DFT results

[PBEsol] Co1 Rh1 Si1 Ti1 [Cmmm, orthorhombic], under 10 GPa pressure: electronic density of states near the Fermi level (within about 0.4 eV) = 0.633 states/eV per atom
[HSE12] HfTiAsSb [P3m1], P3m1 order with 38% unlike pairs: electronic density of states near the Fermi level (within about 0.4 eV) = 0.310 states/eV per atom
[PBEsol] La4Sc4Ge4CN [Cmmm], +2.4% uniaxial strain along [100], other dimensions held: electronic density of states near the Fermi level (within about 0.4 eV) = 0.509 states/eV per atom, energy relative to the unstrained structure = 7.098 meV atom⁻¹, σ (uniaxial, tension positive) = 4.381 GPa
[EV93] La3 Sb5 Ti1 [P63/mcm, hexagonal] (remark: doubtful: the k-mesh, or the interpolation on it, may be too coarse): electronic density of states near the Fermi level (within about 0.4 eV) = 0.434 states/eV per atom
[rev-vdW-DF2] Au2 Cr1 [I4/mmm, tetragonal]: electronic density of states near the Fermi level (within about 0.4 eV) = 0.685 states/eV per atom, maximum local spin moment = 3.345 μB
[LDA] WSe2 [Pa-3], at 8 GPa: electronic density of states near the Fermi level (within about 0.4 eV) = 1.084 states/eV per atom
[PBEsol] ordered Sr0.5Ca0.5Si0.75Ge0.25N [Pm, monoclinic]: electronic density of states near the Fermi level (within about 0.4 eV) = 0.195 states/eV per atom
[PBEsol] Ag2 H5 In1 [Cmcm, orthorhombic]: electronic density of states near the Fermi level (within about 0.4 eV) = 0.122 states/eV per atom
[r2SCAN+rVV10] HfTi3MoS10 [P3m1], on the lattice of HfTi3MoSe10: electronic density of states near the Fermi level (within about 0.4 eV) = 0.318 states/eV per atom
[r²SCAN] tetragonal triuranium silicide: electronic density of states near the Fermi level (within about 0.4 eV) = 1.900 states/eV per atom
[HISS] Cd4Ag4Bi3Sb [I4mm], on the lattice of Mg4Ag4Bi3Sb: electronic density of states near the Fermi level (within about 0.4 eV) = 0.264 states/eV per atom
[rMS-RPBEl] Al6 As1 N3 P2 [Pmm2, orthorhombic], under 16 GPa pressure: electronic density of states near the Fermi level (within about 0.4 eV) = 0.103 states/eV per atom
[PBEsol] Fe1 Ni3 [I4/mmm, tetragonal] (remark: not the ground state; doubtful): electronic density of states near the Fermi level (within about 0.4 eV) = 1.397 states/eV per atom, maximum local spin moment = 2.724 μB, E_MCA (positive: easy axis, negative: easy plane) = 0.026 meV atom⁻¹, volumetric magnetocrystalline anisotropy K_mc (positive for easy axis, negative for easy plane) = 0.390 MJ/m³, orbital magnetic moment of the most magnetic element = 0.066 μB [measured: Fe1 Ni3 (Cu3Au type (L1_2), Pm-3m): ordered moment = 2.97 μB (for Fe, 298 K, neutron diffraction and magnetization); Fe1 Ni3 (Pm-3m): magnetic anisotropy constant = -0.0025 MJ/m³ (K1, atomically ordered)]
[BEEF-vdW] La6Co2Pd [P-31m], P-31m order with 33% unlike pairs: electronic density of states near the Fermi level (within about 0.4 eV) = 1.221 states/eV per atom, energy relative to the P-31m ordering with 67% unlike pairs = 9.277 meV atom⁻¹
[r2SCAN-L] Al3 Nb1 Ru4 [P4/mmm, tetragonal]: electronic density of states near the Fermi level (within about 0.4 eV) = 0.561 states/eV per atom
[r²SCAN] Co2 Fe9 Ni1 [P4/mmm, tetragonal]: electronic density of states near the Fermi level (within about 0.4 eV) = 0.467 states/eV per atom, spin polarisation in the vicinity of the Fermi level = -43.67 %, G_Hill = 100.2 GPa, Young's modulus (Voigt–Reuss–Hill average) = 254.8 GPa, elastic constant C11 = 332.5 GPa, elastic constant C12 = 86.29 GPa
[r²SCAN] IrNi3Au6Al2 [P3m1]: electronic density of states near the Fermi level (within about 0.4 eV) = 0.618 states/eV per atom
[WC] TaNbCo4 [P63mc], spins alternating (11-20) planes: electronic density of states near the Fermi level (within about 0.4 eV) = 1.452 states/eV per atom, spin polarisation in the vicinity of the Fermi level = -1.34 %, maximum local spin moment = 0.091 μB
[r²SCAN] ordered Zr0.5Ti0.5Ir2Cu [P4/mmm, tetragonal], -2% equibiaxial strain in (100): electronic density of states near the Fermi level (within about 0.4 eV) = 0.714 states/eV per atom, energy relative to the unstrained structure = 13.25 meV atom⁻¹, mean in-plane stress σ_∥ (positive = tensile) = -7.419 GPa
[BEEF-vdW] TiPt9Cu2 [I4/mmm], I4/mmm order with 56% unlike pairs: electronic density of states near the Fermi level (within about 0.4 eV) = 0.879 states/eV per atom
[vdW-DF2] Nb1 Re1 S8 Zr2 [Imm2, orthorhombic]: electronic density of states near the Fermi level (within about 0.4 eV) = 0.345 states/eV per atom
[optB86b-vdW] S5 Ta1 Te3 W3 [Pm, monoclinic]: electronic density of states near the Fermi level (within about 0.4 eV) = 0.378 states/eV per atom
[LDA] Be8HfTi3 [Fmmm]: electronic density of states near the Fermi level (within about 0.4 eV) = 0.643 states/eV per atom
[OFR2] Mn2C [Pnnm], spins parallel: electronic density of states near the Fermi level (within about 0.4 eV) = 0.875 states/eV per atom, spin polarisation in the vicinity of the Fermi level = 31.41 %, maximum local spin moment = 2.012 μB